Simulation summary

## monoclinic Ga$_{2}$O$_{3}$, point defect Na$_{\mathrm{Ga}}$, charge state -2, on the octahedral gallium site
HSE06 results
on-site force constant of Na along the softest direction: 5.7 eV/Å²
on-site IFC of Na (intermediate axis): 9.0 eV/Å²
on-site spring constant k$_{max}$ of sodium in the direction of greatest stiffness: 9.7 eV/Å²

## surface reaction Al(CH$_{3}$)F$_{2}$_ads → AlF$_{2}$_ads + CH$_{3}$_ads over W(110)
rev-vdW-DF2 results
remark: this method missed its lab check; no saddle, as the path falls straight to the products; the top lies below the separated reactants or products
top of the proposed energy profile, referenced to the adsorbed reactant: -0.05 eV
maximum energy along the proposed reaction path, relative to the gas-phase reactant: -1.91 eV

## hcp Ru(0001) with 4.0 × 10¹⁴ O atoms/cm², randomly deposited and annealed, arithmetic mean, n = 2 samples, simulation cell 101 Å² in area
r2SCAN results
remark: not checked against measurements; the samples are probably one ordered structure
k∥-conserving fraction of electron reflection: 0.31
interband reflection probability of electrons: 0.52

## reaction Ni(EtCp)* + H* → Ni* + EtCpH* on Ni(111), EtCpH: 1-ethylcyclopentadiene
harmonic transition-state theory on optB88-vdW//rev-vdW-DF2 results
remark: the same calculation in rev-vdW-DF2 missed its lab check on barriers; only an estimate, as no saddle converged
log₁₀(k$_{1}$/s⁻¹), forward step, per site with θ = 1 for each adsorbed reactant, T = 200 °C: -2.0
log₁₀(k$_{1}$/s⁻¹), forward step, per site with θ = 1 for each adsorbed reactant, T = 300 °C: 0.6
log₁₀(k$_{1}$/s⁻¹), forward step, per site with θ = 1 for each adsorbed reactant, T = 400 °C: 2.5
log10 of the reverse reaction rate per site in s⁻¹ at unit coverages and 300 °C: 9.6

## bixbyite dysprosium sesquioxide, Si-on-Dy substitution, Wyckoff position 24d, coordinated by 6 O at an average distance of 2.28 Å
DD-RSH-CAM results
remark: the host's gap may be too wide; this method missed its lab check; 4f levels left out
(0/+1) charge transition level above the VBM: 5.77 eV
(0/+1) charge transition level below the CBM: 0.96 eV

## gaseous Ti(iPr)(OMe)3⁺, doublet, cation of: isopropyltrimethoxotitanium
ωB97X-D3(BJ) results
ZPE: 5.923 eV

## Hg$_{2}$Rb in Imma, #74, r²SCAN geometry, a < b < c setting
LAK + Boltzmann transport with a constant mean free path results
remark: not checked against measurements
Δρ$_{⊥}$/ρ$_{0}$ (orbital, averaged over three axes, Bλ = 100 T·nm): 2.1 %
Δρ$_{⊥}$/ρ$_{0}$ (orbital, averaged over three axes, Bλ = 1000 T·nm): 42 %
three-axis-averaged longitudinal orbital magnetoresistance at Bλ = 100 T·nm: 2.0 %
three-axis-averaged longitudinal orbital magnetoresistance at Bλ = 1000 T·nm: 29 %

## aqueous half-reaction [Cu(OH)4]⁻ + e⁻ ⇌ [Cu(OH)4]²⁻
PBE0-D3(BJ)/SMD//B3LYP-D4 with 12 explicit outer waters results
remark: the method's mean absolute error on like measurements is 0.19 V
standard reduction potential E° versus the standard hydrogen electrode: 1.25 V